Simulation summary

ScCuCl₄ (I4̄) / r2SCAN / volume: 26.8 Å³/atom
SnSrSe₂ (Cm) / vdW-DF-C09 (remark: doubtful) / volume: 28.7 Å³/atom